First-principles data

gaseous Cu(OH)(dmap), name: (1-dimethylamino-2-propoxo)(hydroxo)copper
functional: G0W0@ωB97X-D3(BJ)//ωB97X-D3(BJ)
remark: not checked against measurements
electron binding energy of occupied level 37, numbered downward from the highest with degenerate levels taken together: 16.5 eV
electron binding energy of occupied level 38, numbered downward from the highest with degenerate levels taken together: 17.1 eV
electron binding energy of occupied level 39, numbered downward from the highest with degenerate levels taken together: 17.3 eV
electron binding energy of occupied level 40, numbered downward from the highest with degenerate levels taken together: 17.4 eV
electron binding energy of occupied level 41, numbered downward from the highest with degenerate levels taken together: 19.0 eV
electron binding energy of occupied level 42, numbered downward from the highest with degenerate levels taken together: 20.7 eV